DFT results

PBEsol ΔSCF on r2SCAN+rVV10 geometries gives a Sb atom (bonded to 3 C) of gaseous trimethylantimony (SbMe3) (isolated gas-phase molecule) (remark: its lab check passed, but lacked some of these elements) a shift in Sb 3d5/2 core ionisation energy relative to antimony attached to 3 H in SbH3 gas of -1.12 eV. PBEsol ΔSCF on r2SCAN+rVV10 geometries gives a Sb atom (in C6H19N3Sb; bonded to 3 N, and to O of the surface) of reacted Sb(NMe2)3 (turned into C6H19N3Sb (with H from the slab, on O)) on α-cristobalite SiO2(101) with 4.9 single silanols per nm² (coverage 0.61 per nm²) (remark: not checked against measurements; other products may be lower; less sure, as electrons probably drifted into a level that the hole pulls down) a core-level Sb 3d5/2 binding-energy shift (relative to Sb bonded to 3 N in gaseous Sb(NMe2)3) of 0.52 eV. HSE06 ΔSCF on r2SCAN+rVV10 geometries gives a Sb atom (bonded to 3 O) of gaseous triethoxoantimony (Sb(OEt)3) (isolated gas-phase molecule) (remark: its lab check passed, but lacked some of these elements) a shift in Sb 3d5/2 core ionisation energy relative to antimony attached to 3 H in SbH3 gas of 0.49 eV. PBEsol ΔSCF on r2SCAN+rVV10 geometries gives a Sb atom (bonded to 3 C) of gaseous triethylantimony (SbEt3) (isolated gas-phase molecule) (remark: its lab check passed, but lacked some of these elements) a shift in Sb 3d5/2 core ionisation energy relative to antimony attached to 3 H in SbH3 gas of -1.56 eV.